crystal, space group, functional, bulk modulus [GPa]
cubic Ti4CN3, #221, PBEsol, 294